r2SCAN+rVV10 gives the (110) surface of ordered Hg0.25Zn0.75Se in Pmn21, #31 (HgSe-terminated, with ZnSe beneath) a displacement of surface selenium atoms away from the middle of the slab of 0.08 angstrom and a displacement of surface mercury atoms away from the middle of the slab of -0.51 angstrom.
DFT-r2SCAN gives the (100) surface of PdBaSi3 in I4mm, #107 (PdBaSi3-terminated, with PdBaSi3 beneath) a displacement of surface barium atoms away from the middle of the slab of 0.18 angstrom and a displacement of surface palladium atoms away from the middle of the slab of -0.21 angstrom.
DFT-r2SCAN predicts that the (10-12) surface of CrN2 in P63/mmc (ending in CrN2 over CrN2) has a displacement of surface chromium atoms away from the middle of the slab of -0.16 angstrom and a displacement of surface nitrogen atoms away from the middle of the slab of -0.06 angstrom.
DFT-r2SCAN predicts that the (101) surface of L10 PtCo (PtCo-terminated, with PtCo beneath) has a displacement of surface cobalt atoms away from the middle of the slab of -0.09 angstrom and a displacement of surface platinum atoms away from the middle of the slab of 0.00 angstrom.
r2SCAN+rVV10 predicts that the (010) surface of AlInS3 in Cmc21, #36 (S-terminated, with S and Al beneath) has a displacement of surface sulfur atoms away from the middle of the slab of -0.01 angstrom.
DFT-r2SCAN gives the (001) surface of Ga2Co3Mn in Cmmm, #65 (terminated by a half layer of MnGa2, with 3 Co beneath) a displacement of surface manganese atoms away from the middle of the slab of -0.04 angstrom and a displacement of surface gallium atoms away from the middle of the slab of -0.09 angstrom.
DFT-r2SCAN predicts that the (110) surface of Ti2La2O7 in Cmc21, #36 (O-terminated, with Ti and O beneath) has a displacement of surface oxygen atoms away from the middle of the slab of 0.09 angstrom.
DFT-r2SCAN predicts that the (01-12) surface of Al2V5C3 in R-3m, #166 (Al-terminated, with V, V, C and VC beneath) has a displacement of surface aluminum atoms away from the middle of the slab of -0.17 angstrom.
DFT-r2SCAN predicts that the (010) surface of GdP5 in P21/m, #11 (terminated by a half layer of GdP, with P beneath) has a displacement of surface gadolinium atoms away from the middle of the slab of -0.56 angstrom and a displacement of surface phosphorus atoms away from the middle of the slab of 0.21 angstrom.
DFT-r2SCAN gives the (10-14) surface of ZrSrN2 in R-3m, #166 (N-terminated, with SrZr beneath) a displacement of surface nitrogen atoms away from the middle of the slab of -0.15 angstrom.
DFT-r2SCAN gives the (110) surface of FeMoV2 in Fm-3m, #225 (FeMoV2-terminated, with FeMoV2 beneath) a displacement of surface vanadium atoms away from the middle of the slab of -0.03 angstrom, a displacement of surface molybdenum atoms away from the middle of the slab of -0.01 angstrom and a displacement of surface iron atoms away from the middle of the slab of -0.12 angstrom.
DFT-r2SCAN gives the (331) surface of OsSr2H6 in Fm-3m, #225 (terminated by 2 H, with SrH beneath) a displacement of surface hydrogen atoms away from the middle of the slab of -0.12 angstrom.